DFT results

r2SCAN on HSE06 geometries run on cubic diamond (C), Ru_{C}, charge +1, spin 1/2, about D2d symmetry, nucleus: Ru with 12 C at 1.82 to 2.58 Å, part of the defect and with the most spin (remark: transition-metal guests' couplings missed their lab check; not a gapped ground state in this method; the orbital term is left out, and may be large) finished: ¹⁰¹Ru isotropic hyperfine constant = 12.0 MHz, axial HFC constant b for Ru-101 (A_parallel = a + 2b) = -17.5 MHz